formula; symmetry; system; functional; result; measured
GaN4; C2/m; -; hybrid DFT (HSE06); "density of states within about 0.2 eV of the Fermi level 0.252 states/eV per atom; shear modulus (Hill average) 61.97 GPa; Young's modulus (Hill average) 162.8 GPa; Poisson's ratio (Hill average) 0.313; longitudinal speed of sound in a polycrystal 7.190 km/s; transverse speed of sound in a polycrystal 3.749 km/s"; -
FeTa2Ga2; P4/mbm; -; optB88-vdW; "density of states within about 0.2 eV of the Fermi level 0.550 states/eV per atom; spin polarisation near the Fermi level 21.79 %; largest spin moment on one atom 1.965 μB"; -
In2S2Te; R3m; -; r²SCAN+D3(BJ); density of states within about 0.2 eV of the Fermi level 0.231 states/eV per atom; -
VPt3; Pm-3m; at 3 GPa; v2-sregTM; "density of states within about 0.2 eV of the Fermi level 0.947 states/eV per atom; spin polarisation near the Fermi level 67.74 %; largest spin moment on one atom 1.431 μB"; VPt3 (phase not stated) at ambient pressure: ordered moment = 1 μB (for V, 1.7 K, atomically ordered)
Ni4InGa5; Cm; -; DFT-PBEsol; density of states within about 0.2 eV of the Fermi level 0.285 states/eV per atom; -
TaMoCo4Al2; P4/mmm; +0.75% biaxial strain in the (001) plane; DFT (r2SCAN); "density of states within about 0.2 eV of the Fermi level 0.302 states/eV per atom; spin polarisation near the Fermi level 93.91 %; largest spin moment on one atom 1.249 μB"; -
Nb2SiC; P63/mmc; +1% biaxial strain in the (0001) plane; DFT (r2SCAN); "density of states within about 0.2 eV of the Fermi level 0.321 states/eV per atom; energy relative to the unstrained cell 2.296 meV/atom; mean in-plane stress, positive in tension 2.567 GPa"; -
simple hexagonal germanium; -; -; DFT-PBEsol; "density of states within about 0.2 eV of the Fermi level 0.402 states/eV per atom; mean Fermi velocity 15.25 10⁵ m/s"; -